Calculated properties

crystal & symmetry & system & theory & surface energy σ [J/m2] \\
\hline
Ca$_{4}$Ge$_{5}$O$_{24}$Sr$_{4}$Ti$_{3}$ (0 1 1) & P1 & - & r2SCAN meta-GGA & 1.35 \\
C9S & C2/m & (30-1) surface & r2SCAN+rVV10 & 0.19 \\
Cs2NbVS5 & Cm & (001) surface & r2SCAN meta-GGA & 0.14 \\
GaMn$_{2}$W (1 1 0) & Fm-3m & - & r2SCAN meta-GGA & 1.86 \\